Formula; Case; Theory; Atomic charge of Mn from Bader analysis [e]; Q_Bader(ligands, total) [e]; Δz of the Mn atom (positive outward) [Å]; Shortest surface bond of the Mn atom [Å]; Number of surface bonds retained by the Mn atom
(10-14) MnCl₂ surface; top Mn atom (originally bonded to 5 Cl) carrying 1 SMe2, 1.58 nm² slab cell; r²SCAN+rVV10; 1.40; 0.10; 0.35; 2.46; 5